the disordered A1 (fcc) phase of Ir₀.₂₅Rh₀.₇₅ was studied in r2SCAN, where its mean Bader charge of Ir equals -0.11 e and its mean Bader charge of Rh equals 0.04 e.
Al(CH3CH(CH2)CH3)(hfac) adsorbed on Al-terminated θ-CuAl2(001) (hfac: hexafluoroacetylacetonate) was studied in r²SCAN+rVV10//rev-vdW-DF2 (remark: the same calculation in rev-vdW-DF2 missed its lab check), where its formation energy (against Al(s), CH4(g), H2O(g), HF(g) and H2(g)) equals 8.87 eV.
Aluminum-vacancy-assisted migration of aluminum-site zirconium in w-AlN (path: the lowest for long-range travel, charge -2) was studied in HSE06 (remark: a rival form or path lies close; not checked against measurements), where its lowest principal value of the saddle's elastic dipole less the ground state's orientation average (positive if it expands the crystal) equals -6.7 eV, its middle principal value of the saddle's elastic dipole less the ground state's orientation average (positive if it expands the crystal) equals -0.3 eV and its highest principal value of the saddle's elastic dipole less the ground state's orientation average (positive if it expands the crystal) equals 16.1 eV.
F_O in amorphous In-Ga-Zn-O (In:Ga:Zn = 3:1:2) was studied in HSE06 (remark: a learned potential made the glass; not checked against measurements; some sites trap no further electrons; some of its traps are shallow in r2SCAN, and may ionise in a larger cell), where its standard deviation over sites of the transition level (+1/-1) equals 0.32 eV.
Within harmonic transition-state theory on RPBE//rev-vdW-DF2, the loss of one H atom from adsorbed SiH(CH₃)₃ to the Ru(0001) surface, leaving Si(CH₃)₃* and H* (remark: it probably has a faster way to split; the saddle is mainly another motion than the bond's breaking; the reactant is unbound in this method, so this means little) is found to have a log10 of the forward rate constant in s⁻¹ (200 °C) of 12.9, a log10 of the forward rate constant in s⁻¹ (300 °C) of 12.9 and a log10 of the forward rate constant in s⁻¹ (400 °C) of 12.9.
Within HSE06 on r²SCAN geometries, a Ga atom (bonded to 4 O; 3.95 Å from the defect) at an O vacancy (charge +2; the missing O was bonded to 2 In, 1 Ga and 1 Zn; nearest metals Ga at 2.1 Å, In at 2.2 Å, In at 2.7 Å, Zn at 2.9 Å and Ga at 3.1 Å) in underdense amorphous InGaZnO₄ of density 4.75 g/cm³ (remark: such values missed their lab check; a learned potential made the glass; includes a lasting rearrangement of the glass) is found to have a quadrupole coupling C_Q of ⁷¹Ga of -19.0 MHz.
SiH adsorbate on Mo₃Si(110), Si-terminated was studied in optB88-vdW//rev-vdW-DF2 (remark: the same calculation in rev-vdW-DF2 missed its lab check; some starts fell apart, so it may be short-lived), where its formation energy (against SiH4(g) and H2(g)) equals -0.55 eV.
the Ge–H oxidation reaction of GeH(GeH₃)₂-H (a model cluster for germanium) with the HO₂⁻ ion in aqueous solution (4 additional explicit water molecules, 1 M etchant, single-step oxidation) was studied in ωB97M-V/C-PCM//B3LYP-D4 (remark: this method missed its lab check; the change with temperature is unreliable; B3LYP-D4 and ωB97M-V disagree, so the saddle may be misplaced; probably too high, as this functional overestimates saddles with a long O-O bond; ωB97M-V's barriers for Ge and SiGe are far above those from measured etch rates), where its log10 of the Eyring rate per bond in s⁻¹ (80 °C, 1 mol/L of etchant) equals -9.7.
the gas-phase dissociation GeF(NH2)2 → Ge(NH2)2 + F was studied in ωB97M-V//ωB97X-D3(BJ) (remark: not checked against measurements), where its bond dissociation energy at 0 K equals 3.22 eV.
The reaction Mo(CO)6 → Mo(CO)5* + CO* at a full inhibitor layer of trimethoxy(propyl)silane (bound by Si(nPr)(OMe)3 → SiC5H13O2* + CH2O* + ½ H2; 2.0 per nm²) on clean tungsten (110) surface (10 Pa gas pressure, 1.48 nm² cell) was studied in transition-state theory on rev-vdW-DF2//r²SCAN+rVV10 (remark: not checked against measurements; a higher saddle may lie on the way; other bonds change too; the inhibitors move aside, over an unknown barrier; the product can fall back, so it assumes a further step that takes 1 s; with estimated vibrations), where its log10 of the net rate per site in s⁻¹, ignoring competing reactions (150 °C) equals -0.5, its log10 of the net rate per site in s⁻¹, ignoring competing reactions (250 °C) equals -3.4 and its log10 of the net rate per site in s⁻¹, ignoring competing reactions (350 °C) equals -5.3.
Within ωB97M-V/C-PCM//B3LYP-D4, the aqueous reaction H2O + GeH(OH)2(SiH3) → GeH(OH)3 + SiH4 (undissociated molecules at 1 mol/L in pure water, no explicit solvent) (remark: checked against only a few measurements) is found to have a Gibbs energy of reaction at 25 °C of -42.2 kJ/mol.
Within r²SCAN+rVV10, wurtzite-type Al₀.₆₇Sc₀.₃₃N with gallium substituted on 16.7% of the cation sites ((0001)-oriented film at -3% biaxial strain, single Al₂₄Sc₁₆Ga₈N₄₈ special quasirandom structure) (remark: not checked against measurements) is found to have a longitudinal sound speed along c at open circuit of 8.95 km/s.